First-principles data

Hf5C4N in Immm, (010) surface, 4.6 Å film by HSE06 -> E_vac − EF 2.65 eV
La₂Pt₃NiGa₄ in P4̄m2, No. 115, neutral native Ga interstitial (Gaᵢ), vs. pure elements, 30 atoms/cell by HSE06 (remark: doubtful: it includes the strain energy of another functional's geometry) -> formation energy 0.65 eV
TiVSn₂Se₈ in P1, No. 1, As on the Se site (As_Se) (site 6 of 8), 1 in every 16 substituted by PBEsol+DMFT -> largest screened d-shell local moment in the paramagnetic phase 1.471 Bohr magnetons, max. d-shell μ_inst 2.200 Bohr magnetons
Ba₂TlNbO₆ in R3̄, No. 148, neutral antisite Tl on the Ba sublattice (Tl_Ba), 30-atom supercell by SOGGA11 (remark: doubtful: the moment doesn't fit the electron count, so bands are partly filled on this k-mesh) -> net μ_spin per cell 0.875 Bohr magnetons, maximum local spin moment 0.264 Bohr magnetons
Bi₂Te₃ in Pnma, No. 62 by r²SCAN+D3(BJ) -> reciprocal of the direction-averaged inverse hole effective mass 0.341 m₀ [experimental value: Bi2Te3 (R-3m): hole mass 0.2 m_e (300 K)]
Cd7ZnSeTe7 in R3m, neutral Te-on-Cd antisite (site 3 of 7), 48-atom cell by r2SCAN -> average displacement of first-nearest-neighbor atoms away from the defect site 0.176 angstrom, largest displacement of a host atom 0.425 angstrom
antiferrodistortive SrTiO₃, Co on the Ti site (Co_Ti), 1 in every 8 substituted by PBEsol -> net μ_spin per cell 1 Bohr magnetons, maximum local spin moment 0.714 Bohr magnetons
Pd₂Ni₆N, slab model of the (111) surface, thickness ≈ 8 Å, indices referred to the ordered cell, Cu substituted for the outermost Ni by PBEsol -> average nearest-neighbor distance ⟨dNN⟩ 2.042 angstrom, vertical distance between the top and bottom atoms 6.451 angstrom, substituent–host NN distance in the slab 1.960 angstrom
(100) zircon-type EuCrO₄ surface, 10.9 Å thick film by r2SCAN -> maximum local spin moment 6.463 Bohr magnetons
NaNpCO₅ in Pmn2₁, No. 31, neutral O-site vacancy (V_O) (site 4 of 4), 32-atom supercell by r²SCANh (remark: doubtful) -> calculated widest DOS gap near the Fermi level EF 3.080 eV
LiLuC₂O₆ in R3̄, No. 148, Pb on the Lu site (Pb_Lu), 1 in every 4 substituted by r²SCAN+rVV10 -> net μ_spin per cell 1 Bohr magnetons, maximum local spin moment 0.195 Bohr magnetons
MgLa₂Ge₂ in P4/mbm, No. 127, neutral antisite La on the Mg sublattice (La_Mg), vs. pure elements, 30 atoms/cell by HSE06 (remark: doubtful: it includes the strain energy of another functional's geometry) -> formation energy 0.49 eV